First-principles data

According to optB88-vdW, Hf2Nb3CN4 [Cm] has a density of electronic states g(E) within roughly 0.2 eV on either side of the Fermi level of 0.370 states/eV per atom.
According to DFT (r2SCAN), CrMoO6 (chromium molybdenum oxide) [P4/mmm] has a density of electronic states g(E) within roughly 0.2 eV on either side of the Fermi level of 0.413 states/eV per atom.